First-principles data

Al9Pd2Y3 (Immm) by r²SCAN => mean Bader basin volume V_Bader of Y 16.1 Å^3, mean Bader basin volume V_Bader of Pd 27.4 Å^3, mean Bader basin volume V_Bader of Al 17.5 Å^3
Au3Pd2La (P6/mmm) by r²SCAN => mean Bader basin volume V_Bader of La 22.0 Å^3, mean Bader basin volume V_Bader of Pd 17.7 Å^3, mean Bader basin volume V_Bader of Au 20.6 Å^3
Pt6Pd5Ta (Immm) by r²SCAN => mean Bader basin volume V_Bader of Ta 11.5 Å^3, mean Bader basin volume V_Bader of Pd 14.2 Å^3, mean Bader basin volume V_Bader of Pt 16.6 Å^3
Ge7Si9 (P1) by r²SCAN => mean Bader basin volume V_Bader of Ge 22.8 Å^3, mean Bader basin volume V_Bader of Si 19.9 Å^3
ZnRh3Ca2As4 (P-4m2) by r²SCAN => mean Bader basin volume V_Bader of Ca 13.7 Å^3, mean Bader basin volume V_Bader of Rh 20.0 Å^3, mean Bader basin volume V_Bader of Zn 14.2 Å^3, mean Bader basin volume V_Bader of As 20.4 Å^3
GaAu6Sr2 (Fm-3m) by r²SCAN => mean Bader basin volume V_Bader of Sr 17.9 Å^3, mean Bader basin volume V_Bader of Au 25.5 Å^3, mean Bader basin volume V_Bader of Ga 12.6 Å^3
ThPS (P4/nmm) by r²SCAN => mean Bader basin volume V_Bader of Th 20.0 Å^3, mean Bader basin volume V_Bader of P 20.6 Å^3, mean Bader basin volume V_Bader of S 24.3 Å^3
In5Cu2Zr4 (P2/m) by r²SCAN => mean Bader basin volume V_Bader of Zr 16.8 Å^3, mean Bader basin volume V_Bader of Cu 17.1 Å^3, mean Bader basin volume V_Bader of In 24.7 Å^3
Rh4GeSi3 (Pm) by r²SCAN => mean Bader basin volume V_Bader of Rh 16.5 Å^3, mean Bader basin volume V_Bader of Ge 13.0 Å^3, mean Bader basin volume V_Bader of Si 11.0 Å^3
V2Hf (I4122) by r²SCAN => mean Bader basin volume V_Bader of Hf 16.9 Å^3, mean Bader basin volume V_Bader of V 16.7 Å^3
Au3La5 (P63/mcm) by r²SCAN => mean Bader basin volume V_Bader of La 27.3 Å^3, mean Bader basin volume V_Bader of Au 34.8 Å^3
In3Ag4MgBa2 (P-4m2) by r²SCAN => mean Bader basin volume V_Bader of Ba 28.9 Å^3, mean Bader basin volume V_Bader of Mg 10.4 Å^3, mean Bader basin volume V_Bader of Ag 29.5 Å^3, mean Bader basin volume V_Bader of In 27.6 Å^3
Ag2TeS3 (C2/c) by r²SCAN => mean Bader basin volume V_Bader of Ag 18.3 Å^3, mean Bader basin volume V_Bader of Te 20.8 Å^3, mean Bader basin volume V_Bader of S 22.0 Å^3
PbMnO3 (C2/c) by r2SCAN+U => mean Bader basin volume V_Bader of Pb 18.4 Å^3, mean Bader basin volume V_Bader of Mn 6.6 Å^3, mean Bader basin volume V_Bader of O 11.3 Å^3
Ni19Lu5B6 (P6/mmm) by r²SCAN => mean Bader basin volume V_Bader of Lu 13.4 Å^3, mean Bader basin volume V_Bader of Ni 12.3 Å^3, mean Bader basin volume V_Bader of B 8.0 Å^3
Lu2MgCrO6 (P-1) by r2SCAN+U => mean Bader basin volume V_Bader of Lu 12.1 Å^3, mean Bader basin volume V_Bader of Mg 4.3 Å^3, mean Bader basin volume V_Bader of Cr 6.5 Å^3, mean Bader basin volume V_Bader of O 12.2 Å^3